Simulation summary

| Crystal | Space group | System | Functional | Remark | Result |
|---|---|---|---|---|---|
| Si$_2$Ti | No. 70 | 0.2 at.% Si-rich, lattice parameters ordered a < b < c | PBEsol + transition-state theory with r2SCAN vibrations | the same calculation in r2SCAN missed its lab check on diffusion in compounds; leaves out a mechanism that could be faster; a lower path may exist | E$_a$ of Si net-transport diffusivity (not tracer) at 300 °C, ∥ c 1.89 eV; log10 of the mass-transport (non-tracer) diffusion coefficient of Si along the c axis in cm²/s at 100 °C -28.2; log10 of the mass-transport (non-tracer) diffusion coefficient of Si along the c axis in cm²/s at 300 °C -19.3; log10 of the mass-transport (non-tracer) diffusion coefficient of Si along the c axis in cm²/s at 400 °C -16.9 |
| CoSi$_2$ | No. 225 | 0.2 at.% Co-rich | r2SCAN + transition-state theory with r2SCAN vibrations | this method missed its lab check on diffusion in compounds; a lower path may exist | activation energy for net-transport (not tracer) diffusion of Si at 300 °C 4.02 eV; activation volume ΔV* of the net-transport diffusion coefficient of Si (not the tracer coefficient) 1.21 atomic volumes |
| IrSi | No. 62 | 0.2 at.% Ir-rich | PBEsol + transition-state theory with r2SCAN vibrations | the same calculation in r2SCAN missed its lab check on diffusion in compounds; the perfect crystal would probably distort at 0 K; a lower path may exist; the crystal distorts easily, so it may depend on the cell; may not be converged with the cell's size | E$_a$ of Si net-transport diffusivity (not tracer) at 300 °C, ∥ c 2.25 eV; log10 of the mass-transport (non-tracer) diffusion coefficient of Si along the c axis in cm²/s at 100 °C -35.8; log10 of the mass-transport (non-tracer) diffusion coefficient of Si along the c axis in cm²/s at 300 °C -25.1; log10 of the mass-transport (non-tracer) diffusion coefficient of Si along the c axis in cm²/s at 400 °C -22.2 |
| SiTa$_2$ | No. 140 | 0.2 at.% Ta-rich | RPBE + transition-state theory with r2SCAN vibrations | the same calculation in r2SCAN missed its lab check on diffusion in compounds; a lower path may exist | local Arrhenius slope −k$_B$ ∂ln D/∂(1/T) at 300 °C for net-transport, non-tracer D of Si within the basal plane 5.11 eV; log10 D of Si (D in cm²/s, net transport, not tracer) at 100 °C, perpendicular to the c axis -69.4; log10 D of Si (D in cm²/s, net transport, not tracer) at 300 °C, perpendicular to the c axis -45.2; log10 D of Si (D in cm²/s, net transport, not tracer) at 400 °C, perpendicular to the c axis -38.6 |
| NiSi | No. 62 | no deviation from stoichiometry | r2SCAN + transition-state theory with r2SCAN vibrations | this method missed its lab check on diffusion in compounds; a lower path may exist | activation energy for net-transport (not tracer) diffusion of Si along the a axis at 300 °C 2.93 eV; log10 D_Si (cm²/s) at 100 °C, ∥ a, net transport, not tracer -40.6; log10 D_Si (cm²/s) at 300 °C, ∥ a, net transport, not tracer -26.8; log10 D_Si (cm²/s) at 400 °C, ∥ a, net transport, not tracer -23.0; pre-exponential factor of the net-transport (not tracer) diffusion coefficient of Si along a 0.08 cm²/s; activation volume for net-transport (non-tracer) diffusion of Si along the a axis 1.25 atomic volumes |
| RhSi | Pnma | stoichiometric crystal | PBEsol + transition-state theory with r2SCAN vibrations | the same calculation in r2SCAN missed its lab check on diffusion in compounds; a lower path may exist | diffusion activation energy Q of Si along [010] for net transport, not tracer diffusion, at 300 °C 3.14 eV; base-10 logarithm of the net-transport diffusion coefficient of silicon along [010], as distinct from its tracer value, in cm²/s at 100 °C -43.8; base-10 logarithm of the net-transport diffusion coefficient of silicon along [010], as distinct from its tracer value, in cm²/s at 300 °C -29.0; base-10 logarithm of the net-transport diffusion coefficient of silicon along [010], as distinct from its tracer value, in cm²/s at 400 °C -24.9 |
| HfSi$_2$ | No. 63 | 0.2 at.% Si-rich | r2SCAN + transition-state theory with r2SCAN vibrations | this method missed its lab check on diffusion in compounds; a lower path may exist | diffusion activation energy Q of Si along [010] for net transport, not tracer diffusion, at 300 °C 2.72 eV; base-10 logarithm of the net-transport diffusion coefficient of silicon along [010], as distinct from its tracer value, in cm²/s at 100 °C -37.1; base-10 logarithm of the net-transport diffusion coefficient of silicon along [010], as distinct from its tracer value, in cm²/s at 300 °C -24.3; base-10 logarithm of the net-transport diffusion coefficient of silicon along [010], as distinct from its tracer value, in cm²/s at 400 °C -20.7; frequency factor D$_0$ of the silicon net-transport diffusivity (not the tracer value), b-axis direction 0.5 cm²/s; ΔV* for Si diffusion ∥ b (net transport, not tracer) 1.27 atomic volumes |